Calculated properties

Q: What does r²SCAN on r²SCAN+rVV10 geometries give for a surface Al atom (bonded to 3 O and H; 0.3 Å above the adsorbate-free surface's top heavy atom; one of 2 alike) beside reacted SiH4 (split into SiH3 (on Al and O) and H (on Al)) on bare (0001) surface of α-Al2O3 (coverage 0.73 per nm²) (remark: other products may be lower)?
A: The Bader atomic charge q(Al) in the electronic ground state is 2.45 e and the final-state partial charge on Al from Bader analysis, including the charge of the core hole is 2.82 e.